r2SCAN+rVV10 gives ordered In₀.₂Ga₀.₈As₀.₄Sb₀.₆ (space group I4̄m2) an E_form of -0.24 eV per atom.
DFT (PBEsol) predicts that AgZnPS₄ (space group I4̄) (remark: doubtful) has an average electron effective mass of 0.36 m_0.
DFT (r2SCAN) predicts that ordered Sn₀.₇₅Ge₀.₂₅Se (space group Pmn2₁) has a unit-cell parameter a of 11.95 Å, a b of 6.158 Å and a lattice constant c of 6.052 Å.
TM predicts that a neutral N vacancy (site 5 of 5) in Ta2W4CN5 (space group P3m1) (48-atom cell, from the pure elements) (remark: doubtful: it includes the strain energy of another functional's geometry) has a formation energy of 3.43 eV.
optB88-vdW predicts that S_W⁰ in K₃WS₄ (space group I4̄3m) (32-atom supercell) has a DOS near E_F (about ±0.4 eV) of 0.395 states/eV per atom.
DFT (r2SCAN) predicts that the (112̄0) surface plane of Mo₃Ru₂Ni (space group P6̄m2) (6.8 Å thick) has a work function φ of 4.24 eV.
HISS+SOC gives the (110) surface of TaRu3Al2 (space group P4/mmm) (8.7 Å film) a work function φ of 4.63 eV.
DFT (PBEsol) predicts that F_N in delta-WN (space group P6̄m2) (5.56% F doping) has a DOS near E_F (about ±0.4 eV) of 0.455 states/eV per atom.
DFT (PBEsol) predicts that ordered Sn₀.₅Si₀.₅O₂ (space group Cc) (remark: doubtful) has a reciprocal of the direction-averaged inverse hole effective mass of 3.896 m_0.
r2SCAN+rVV10 predicts that Co substituting for Ir in Sr2CaIr (space group Pnma) (1 in 8) has a substitution energy E_sub of 2.33 eV.
rMS-RPBEl predicts that the (100) surface plane of MgHf₂Ni₂ (space group P4/mbm) (7.2 Å thick) (remark: doubtful: it includes the strain energy of another functional's geometry) has a surface energy of 1.94 J/m2.
DFT (r2SCAN) predicts that Ag2CdBr4 (space group Fmm2) has a volume per atom of 32.0 A^3/atom.
DFT (PBEsol) gives Ir_Cr⁰ in CrIr₃ (space group P6₃/mmc) (supercell of 24 atoms, under iridium-rich conditions) a formation energy of 0.46 eV.
PBEsol+DMFT predicts that Cu_Si in HfNi₂Si₂ (space group I4/mmm) (sublattice concentration 1/10) has a largest lasting magnetic moment of any d shell in the paramagnetic regime of 0.081 Bohr magnetons and a largest unscreened (instantaneous) d-shell local moment of 0.980 Bohr magnetons.
hybrid DFT (HSE06) predicts that the (100) surface of Hf2In5 (space group P4/mbm) (15.3 Å film) has a calculated band gap of 0.00 eV.
DFT (LDA) predicts that Cu_Ir in IrO₂ (space group P4₂/mnm) (sublattice concentration 1/16) (remark: doubtful: it includes the strain energy of another functional's geometry) has a substitution energy E_sub of 1.11 eV.